Computed values

- a-InGaZnO4 (cooling rate 3 K/ps), Zn atom (bonded to 5 O at 1.91 to 2.45 Å), melt-quench model no. 1, without defects: r2SCAN with semicore states (remark: such values missed their lab check; a learned potential made the glass; the sign means little, as η is near 1) quadrupole coupling C_Q of ⁶⁷Zn 19.5 MHz
- amorphous multicomponent oxide with In, Ga and Zn cations in a mole ratio of 1:3:6, Zn atom (bonded to 3 O and 1 H; to 4 O without the defect; 1.95 Å from the defect) at an O vacancy holding one H (charge -1; as H on metal; the missing O was bonded to 1 Ga and 3 Zn; nearest metals Ga at 1.8 Å, Zn at 1.9 Å, Zn at 2.2 Å, Zn at 2.6 Å and Zn at 3.3 Å): HSE06 on r2SCAN geometries (remark: such values missed their lab check; a learned potential made the glass; metals trap two of the electrons, and in HSE06 such forms are almost never as stable as charge +1) quadrupole coupling C_Q of ⁶⁷Zn 32.1 MHz
- amorphous multicomponent oxide with In, Ga and Zn cations in a mole ratio of 1:1:4, Zn atom (bonded to 4 O; 3.97 Å from the defect) at an O vacancy holding two H (charge +2; as one H on metal and a hydroxyl; the missing O was bonded to 4 Zn; nearest metals Zn at 2.0 Å, Zn at 2.3 Å, Zn at 2.3 Å, Zn at 2.3 Å and Zn at 3.5 Å): LAK on r2SCAN geometries (remark: such values missed their lab check; a learned potential made the glass) quadrupole coupling C_Q of ⁶⁷Zn -16.2 MHz
- amorphous InZnO_x (In/Zn = 1/3), Zn atom (bonded to 4 O; 3.19 Å from the defect) at interstitial H (charge -1; as H on metal; nearest metals Zn at 1.7 Å, Zn at 1.7 Å, Zn at 2.6 Å, In at 3.0 Å and Zn at 3.1 Å): HSE06 on r2SCAN geometries (remark: such values missed their lab check; a learned potential made the glass; usually not the lowest form at this charge; includes a lasting rearrangement of the glass) quadrupole coupling C_Q of ⁶⁷Zn -15.8 MHz
- amorphous multicomponent oxide with In, Ga and Zn cations in a mole ratio of 5:1:6, Zn atom (neighbours O at 1.95, 1.98 and 2.08 Å; H at 1.75 Å; nearest metal Zn at 2.80 Å; 1.75 Å from the defect) at interstitial H (charge -1; as H on metal; nearest metals Zn at 1.7 Å, Zn at 1.8 Å, Zn at 2.7 Å, Zn at 3.1 Å and Zn at 3.2 Å): r2SCAN (remark: such values missed their lab check; a learned potential made the glass; usually not the lowest form at this charge) quadrupole coupling C_Q of ⁶⁷Zn 28.5 MHz, field-gradient asymmetry η 0.37
- amorphous multicomponent oxide with In, Ga and Zn cations in a mole ratio of 1:1:2, Zn atom (bonded to 4 O at 1.90 to 2.23 Å), melt-quench model no. 3, without defects: r2SCAN (remark: such values missed their lab check; a learned potential made the glass; the sign means little, as η is near 1) quadrupole coupling C_Q of ⁶⁷Zn -32.2 MHz, field-gradient asymmetry η 0.96
- amorphous InZnO_x (In/Zn = 1/5), Zn atom (bonded to 4 O; 3.61 Å from the defect) at an O vacancy (charge +2; the missing O was bonded to 4 Zn; nearest metals Zn at 1.7 Å, Zn at 2.1 Å, Zn at 2.9 Å, Zn at 2.9 Å and Zn at 3.0 Å): HSE06 on r2SCAN geometries (remark: such values missed their lab check; a learned potential made the glass; the sign means little, as η is near 1) quadrupole coupling C_Q of ⁶⁷Zn 24.7 MHz